First-principles data

1. InMoO3 (R-3, no. 148), start: HSE06: spin-polarised G0W0@HSE06 E(lowest unoccupied d) − E_CBM (G₀W₀/HSE06) 1.28 eV
2. Cu3HgMnO6Sb (P1, no. 1): spin-polarised G0W0@HSE06 E(lowest unoccupied d) − E_CBM (G₀W₀/HSE06) 4.73 eV
3. Cr4NbNi3O12 (P1, no. 1), start: HSE06: spin-polarised G0W0@HSE06 E(lowest unoccupied d) − E_CBM (G₀W₀/HSE06) 0.00 eV
4. Li4NbO5 (P-1, no. 2), start: HSE06: spin-polarised G0W0@HSE06 E(lowest unoccupied d) − E_CBM (G₀W₀/HSE06) 3.66 eV
5. B2FeO6V (P312, no. 149): spin-polarised G0W0@HSE06 E(lowest unoccupied d) − E_CBM (G₀W₀/HSE06) 0.00 eV
6. Ge2O6SrV (C2/c, no. 15), start: HSE06: spin-polarised G0W0@HSE06 E(lowest unoccupied d) − E_CBM (G₀W₀/HSE06) 2.68 eV
7. trirutile NiO6Sb2, start: HSE06: spin-polarised G0W0@HSE06 E(lowest unoccupied d) − E_CBM (G₀W₀/HSE06) 3.27 eV
8. Fe2O6ScV (R3, no. 146), start: HSE06: spin-polarised G0W0@HSE06 E(lowest unoccupied d) − E_CBM (G₀W₀/HSE06) 0.00 eV